Simulation summary

According to r2SCAN, monoclinic As$_3$B$_2$In$_2$Sb(010) surface (Cm) (3.7 Å slab) has an average nearest-neighbor distance of 2.177 Å, an extent of the slab's atomic coordinates along the surface normal of 3.096 Å and a closest atom–atom distance of 1.975 Å.

At the r2SCAN level, orthorhombic CoHf$_6$Pd$_2$(010) surface (Amm2) (6.9 Å slab) shows a surface energy σ of 1.62 J/m^2.

At the r2SCAN level, orthorhombic trimanganese carbide (Mn$_3$C) (Pnma) (remark: doubtful: it includes the strain energy of another functional's geometry) shows a formation energy of 0.22 eV per atom. In the lab, it shows a formation enthalpy of -0.039 eV/atom (298 K).

According to BEEF-vdW, rhombohedral Ca$_3$CoMnO$_6$ (R-3c) has a largest atomic spin magnetic moment of 2.604 Bohr magnetons.

According to HSE06, the point defect v$_{\mathrm{Ge}}$ (q = 0) in tetragonal Au$_2$CaGaGe (P4/nmm) (pure-element reservoirs, 30-atom supercell) (remark: doubtful: it includes the strain energy of another functional's geometry) has a formation energy E$_f$ of 1.01 eV.

At the optPBE-vdW level, Fr₂NaAsBr₆ (#225) shows a theoretical width of the largest electronic gap close to E$_F$ of 2.461 eV and a theoretical HOMO-LUMO gap of 2.461 eV.

According to rev-vdW-DF2, Bi5SbTe2S7 (Cm) has a harmonic mean of the directional hole effective masses of 0.260 m₀ and an energy of mixing ΔE$_{mix}$ (reference states: Bi$_5$SbTe$_9$ and Bi$_5$SbS$_9$, both in space group Cm) of -6.688 meV/atom.

According to MACE-MPA-0 (machine-learned potential), orthorhombic MoO$_4$Zr (Cmmm) has an average volume per atom of 12.9 Å^3/atom.

At the r2SCAN+SOC level, a neutral Ir-on-In antisite in Ir3RhIn4 (I4/mmm) (32-atom cell) shows an electronic density of states near the Fermi level (within about 0.4 eV) of 0.515 states/eV per atom.

According to HISS, the (010) surface of HfTi2VO8 (Immm) (9.8 Å film) (remark: doubtful: the run may have ended in a false, metastable or unconverged electronic or spin state) has a theoretical bandgap energy of 0.00 eV.

According to LDA, rhombohedral Cr$_3$N$_2$(0001) surface (R-3c) (9.4 Å slab) has a theoretical bandgap energy of 0.00 eV.

According to PBEsol, tetragonal AgPd$_2$Sr$_2$(100) surface (P4/mbm) (11.1 Å slab) has a surface energy σ of 0.80 J/m^2.

At the PBEsol level, the (10-10) surface of Ca3CuIn3Si2 (P-62m) (12.5 Å film) shows an E$_{vac}$ − E$_F$ of 3.15 eV.

According to r2SCAN, tetragonal MoV (P4/nmm) has an electronic density of states near the Fermi level (within about 0.2 eV) of 0.745 states/eV per atom and a mean Fermi velocity ⟨v$_F$⟩ of 5.640 10⁵ m/s.

At the HSE06 level, the point defect v$_{\mathrm{As}}$ (q = 0) in tetragonal AlAsZr$_4$ (P4/mcc) (pure-element reservoirs, 24-atom supercell) (remark: doubtful: it includes the strain energy of another functional's geometry) shows a formation energy E$_f$ of 3.77 eV.

At the HISS+SOC level, the (11-20) surface of SnGe3Se3Te (R3m) (4.0 Å film) shows an ionization potential (IP) of 5.38 eV.